Simulation summary

bromine-modified NiSi(010) (initially bare, 14.2 adsorbed Br/nm², Pnma indexing with b as the smallest lattice constant), surface unit cell of 1.13 nm²
functional: r²SCAN+rVV10
remark: a rebuilt layer, which a real surface needn't reach; from a provisional projection; the starting surface has a lower form
mean ICOHP of remaining nickel–silicon back bonds after the modification at surface Ni attached to 1 added Br: -2.15 eV